First-principles data

chlorinated monoclinic HfO2(-111), with 9.2 Cl per nm², reaction Hf(Me2amd)* + 3 Cl* → Hf vacancy + HfCl3(Me2amd)(g) (Me2amd = N,N'-dimethylacetamidinate) at a top Hf atom (originally bonded to 4 O and 3 Cl), 1.31 nm² cell | rev-vdW-DF2//r2SCAN+rVV10 (remark: not checked against measurements; includes the strain of a crowded layer; may include a rearrangement of the surface) | desorption energy of the etch product 1.83 eV
amorphous Al2O3 film surface carrying 7.2 fluorine atoms per nm², reaction AlH2* + F* → Al vacancy + AlH2F(g) at a top Al atom (originally bonded to 2 O and 2 F), simulation cell with a 1.11 nm² cross-section parallel to the surface | HSE06-D3(BJ)//r2SCAN+rVV10 (remark: not checked against measurements; a state may be metastable; one patch of a glass that a learned potential made; the surface is metastable, as it has a lower form) | desorption energy of the etch product 2.75 eV
NiCl2 surface with (10-14) orientation, reaction Ni(THF)2* + 2 Cl* → Ni vacancy + NiCl2(THF)2(g) at a top Ni atom (originally bonded to 5 Cl), simulation cell with a 1.44 nm² cross-section parallel to the surface | RPBE//r2SCAN+rVV10 (remark: not checked against measurements) | desorption energy of the etch product 0.09 eV
SnF4 surface with (001) orientation, reaction Sn(PMe3)2* + 4 F* → Sn vacancy + SnF4(PMe3)2(g) at a top Sn atom (originally bonded to 6 F), simulation cell with a 1.65 nm² cross-section parallel to the surface | rev-vdW-DF2//r2SCAN+rVV10 (remark: not checked against measurements; a state may be metastable) | desorption energy of the etch product 3.27 eV
fluorinated β-Ga2O3(010) with 11.6 F/nm², reaction Ga(NMe2)2* + F* → Ga vacancy + GaF(NMe2)2(g) at a top Ga atom (originally bonded to 3 F and 2 O), simulation cell with a 1.37 nm² cross-section parallel to the surface | RPBE//r2SCAN+rVV10 (remark: not checked against measurements; a state may be metastable; the surface is metastable, as it has a lower form) | desorption energy of the etch product 2.05 eV
bare bixbyite In2O3(111) surface, reaction InCl3(NMe3)2* + 3 H* (on O) → In vacancy holding 3 H + InCl3(NMe3)2(g) at a top In atom (originally bonded to 5 O), simulation cell with a 1.78 nm² cross-section parallel to the surface | ωB97M-V//r2SCAN+rVV10 (remark: not checked against measurements; a state may be metastable) | desorption energy of the etch product 1.71 eV
rutile SnO2(110) fluorinated to a coverage of 9.3 F atoms/nm², reaction Sn(acac)3* + F* → Sn vacancy + SnF(acac)3(g) at a top Sn atom (originally bonded to 5 O and 1 F), simulation cell with a 1.29 nm² cross-section parallel to the surface | RPBE//r2SCAN+rVV10 (remark: not checked against measurements; a state may be metastable; crowded by its periodic images; sensitive to the slab's thickness) | desorption energy of the etch product -0.52 eV
m-ZrO2(-111) fluorinated to 18.0 F per nm², reaction Zr(NMe2)* + 3 F* → Zr vacancy + ZrF3(NMe2)(g) at a top Zr atom (originally bonded to already come out onto the surface, 6.4 Å from its site, and has 6 F), with surface reconstruction, 1.33 nm² surface cell | r2SCAN+rVV10 (remark: not checked against measurements; includes a rearrangement of the surface; the surface has many rebuilt forms, and lower ones may exist; the surface is metastable, as it has a lower form) | desorption energy of the etch product 2.94 eV